Simulation summary

## bare Ru(0001), reaction Ru(chd)(CO)3 → Ru(chd)(CO)3* (between the inhibitors; Ru(chd)(CO)3 = tricarbonyl(1,3-cyclohexadiene)ruthenium) at a full inhibitor layer of trimethoxy(propyl)silane (bound by Si(nPr)(OMe)3 → SiC6H15O3* + ½ H2; 1.9 per nm²), 1.57 nm² cell
r2SCAN+rVV10 results
remark: not checked against measurements; the inhibitors move aside, over an unknown barrier
energy change of reaction from isolated reactants to adsorbed products: -2.22 eV